With HSE06 on r2SCAN geometries, we obtain for an O atom (bonded to 2 Ga and 1 Zn at 1.86 to 2.07 Å) in amorphous 4:2:3 indium-gallium-zinc oxide (defect-free quenched configuration #2) (remark: such values missed their lab check; a learned potential made the glass; the sign means little, as η is near 1) a ¹⁷O quadrupole coupling C_Q (eQV_zz/h) of 4.86 MHz.